| Compound | Case | Theory | Remark | Result |
|---|---|---|---|---|
| H/Si(111) at a coverage of one H on each first-layer Si | reaction Si-H* + MgCp2 → Si-Mg(C5H5)* + CpH (ligand exchange on a hydrogen-ended surface), 1.15 nm² cell | r²SCAN+rVV10 | - | zero-point correction to the activation barrier (from the adsorbed state) -0.07 eV; zero-point correction to the transition-state energy (relative to the separated reactants) -0.06 eV; zero-point correction to the adsorption energy before reaction 0.00 eV; zero-point correction to the reaction energy (from the separated reactants to the separated products) 0.05 eV |
| Mo(110) with its terrace covered by 0.9 I per nm² | etch step *Mo + *I → MoI(g) (the Mo is an adatom, and takes I from the terrace), 1.12 nm² cell | r²SCAN+rVV10 | - | zero-point correction to the activation barrier -0.01 eV |
| amorphous Si3N4 surface with 4.3 F/nm² and 4.3 NH/nm² | etch step (*N)SiF3 + HCl(g) → *NH + SiClF3(g) (HCl breaking the last Si-N back bond; once the site has reacted with 2 HF), at the Si that starts bonded to F at 1.57, F at 1.57, F at 1.58 and N at 1.68 Å, whose 1.68 Å bond breaks, 1.16 nm² cell | r²SCAN+rVV10 | one patch of a glass that a learned potential made; one site of one small amorphous model; the reference surface relaxed to a lower form; the surface is metastable, as it has a lower form | zero-point correction to the activation barrier (from the adsorbed state) 0.08 eV; zero-point correction to the transition-state energy (relative to the separated reactants) 0.13 eV; zero-point correction to the adsorption energy before reaction 0.04 eV |
| bare (10-10) surface of wurtzite ZnO | ligand transfer O* + SO2Cl2 → O-SO2Cl* + Cl*, which hands Cl to a top Zn atom (originally bonded to 3 O), 1.34 nm² cell | r²SCAN+rVV10 | - | zero-point correction to the activation barrier (from the adsorbed state) -0.02 eV; zero-point correction to the transition-state energy (relative to the separated reactants) 0.00 eV; zero-point correction to the adsorption energy before reaction 0.02 eV; zero-point correction to the reaction energy (from the separated reactants to the product) 0.04 eV |
| chlorinated (110) face of rutile-phase TiO2 carrying 2.6 terminally bound and 2.6 bridge-bonded chlorine atoms per nm² | etch step *TiCl2 + *O + HF(g) + HF(g) → *TiCl2-F + *O-H + HF(g) (HF splitting its H-F bond over TiCl2 and O, with a second HF as the proton's relay), at a site where one Ti atom starts bonded to O at 1.83, O at 1.84, O at 1.96, O at 2.01, Cl at 2.47, Cl at 2.50 Å, 1.15 nm² cell | r²SCAN+rVV10 | includes the strain of a crowded layer; sensitive to the slab's thickness; the saddle covers only a later part of the step | zero-point correction to the activation barrier (from the adsorbed state) 0.04 eV; zero-point correction to the transition-state energy (relative to the separated reactants) 0.15 eV |
| NiAl(110) with 6.5 Cl per nm² on the terrace | etch step *AlCl + *Cl → AlCl2(g) (the Al is an adatom, and takes Cl from the terrace), 0.92 nm² cell | r²SCAN+rVV10 | - | zero-point correction to the activation barrier -0.01 eV |
| clean β-Ga2O3(010) | ligand transfer O* + COCl2 → O-COCl* + Cl*, which hands Cl to a top Ga atom (originally bonded to 3 O), 1.37 nm² cell | r²SCAN+rVV10 | the surface is metastable, as it has a lower form | zero-point correction to the activation barrier (from the adsorbed state) -0.02 eV; zero-point correction to the transition-state energy (relative to the separated reactants) 0.01 eV; zero-point correction to the adsorption energy before reaction 0.04 eV; zero-point correction to the reaction energy (from the separated reactants to the product) 0.07 eV |
| silanol-terminated alpha-cristobalite SiO2 (101) surface, 4.9 OH nm⁻², all single silanols | etch step (*O)3Si(OH) + HF(g) → (*O)2SiF(OH) + *OH (HF breaking the Si-O back bond), 1.63 nm² cell | r²SCAN+rVV10 | - | zero-point correction to the activation barrier (from the adsorbed state) -0.06 eV; zero-point correction to the transition-state energy (relative to the separated reactants) 0.03 eV; zero-point correction to the adsorption energy before reaction 0.09 eV; zero-point correction to the reaction energy (from the separated reactants to the product) 0.11 eV |